Computed values

The silicon recoil atom in Si (No. 227) (bonded to 4 Si, 144-atom cell at 0 K, kicked along [0.03 -1 0.37], 43° from pointing at a bonded neighbour, on a line that passes 1.2 Å from the Si atom 4.3 Å ahead) was studied in r2SCAN molecular dynamics, where its greatest kinetic energy of any other atom (after a recoil of 17.2 eV) equals 4.1 eV. Within r2SCAN molecular dynamics, the silicon recoil atom in Si$_3$N$_4$ (β-Si3N4 structure, bonded to 4 N, 182-atom cell at 0 K, kicked along [0.23 0.03 -0.26 1], 60° from pointing at a bonded neighbour, on a line that passes 1.2 Å from the N atom 3.4 Å ahead) is found to have a greatest kinetic energy of any other atom (after a recoil of 32.6 eV) of 3.2 eV and a greatest kinetic energy of any other atom (after a recoil of 35.7 eV) of 2.6 eV. The magnesium recoil atom in MgO (No. 225) (bonded to 6 O, 184-atom cell at 0 K, kicked about 3° off [100], 3° from pointing at a bonded neighbour, on a line that passes 0.1 Å from the O atom 2.1 Å ahead) was studied in r2SCAN molecular dynamics, where its greatest kinetic energy of any other atom (after a recoil of 74 eV) equals 50.1 eV, its greatest kinetic energy of any other atom (after a recoil of 88.7 eV) equals 60.8 eV, its greatest kinetic energy of any other atom (after a recoil of 106 eV) equals 73.6 eV, its greatest kinetic energy of any other atom (after a recoil of 117 eV) equals 81.3 eV and its greatest kinetic energy of any other atom (after a recoil of 128 eV) equals 89.1 eV. A recoiling S atom in MoS2 (2H polytype, bonded to 3 Mo, 150-atom cell at 0 K, at r2SCAN+rVV10's lattice, kicked about 3° off [000-1], 128° from pointing at a bonded neighbour, on a line that passes 0.2 Å from the Mo atom 4.7 Å ahead) was studied in r2SCAN molecular dynamics, where its greatest kinetic energy of any other atom (after a recoil of 6.91 eV) equals 0.9 eV, its greatest kinetic energy of any other atom (after a recoil of 7.57 eV) equals 1.0 eV, its greatest kinetic energy of any other atom (after a recoil of 8.29 eV) equals 0.4 eV, its greatest kinetic energy of any other atom (after a recoil of 9.95 eV) equals 0.8 eV, its greatest kinetic energy of any other atom (after a recoil of 11.9 eV) equals 1.1 eV and its greatest kinetic energy of any other atom (after a recoil of 14.3 eV) equals 2.6 eV. The oxygen recoil atom in SiO$_2$ (α-quartz structure, bonded to 2 Si, 180-atom cell at 0 K, kicked about 3° off [11-20], 22° from pointing at a bonded neighbour, on a line that passes 0.3 Å from the O atom 4.9 Å ahead) was studied in r2SCAN molecular dynamics, where its greatest kinetic energy of any other atom (after a recoil of 35.7 eV) equals 14.1 eV, its greatest kinetic energy of any other atom (after a recoil of 39.1 eV) equals 15.3 eV and its greatest kinetic energy of any other atom (after a recoil of 42.8 eV) equals 16.5 eV.